Computed values

anti-CdI2-type ditantalum carbide / r2SCAN+rVV10 / Wad on Ni(111) (r²SCAN+rVV10) 5.70 J/m²
In0.5625Al0.3125Ga0.125P/In0.125Ga0.875As0.9375P0.0625, strained to GaP0.625Sb0.375 (001) / HSE06 + SOC / conduction band step from In0.5625Al0.3125Ga0.125P to In0.125Ga0.875As0.9375P0.0625 -0.453 eV / valence band step from In0.125Ga0.875As0.9375P0.0625 to In0.5625Al0.3125Ga0.125P -0.618 eV / computed band gap of In0.5625Al0.3125Ga0.125P 2.20 eV / computed band gap of In0.125Ga0.875As0.9375P0.0625 1.13 eV
Nb3Pb on amorphous Al2O3 / r2SCAN with HSE06 band edges (remark: a learned potential made the glass; doubtful) / p-type barrier height 4.22 eV
ZnO/MgZnO (Mg content 25%), strained to Cd0.0625Zn0.9375O (10−10) / HSE06 + SOC (remark: this method failed a lab check: barrier for holes) / valence band step from Mg0.25Zn0.75O to ZnO 0.215 eV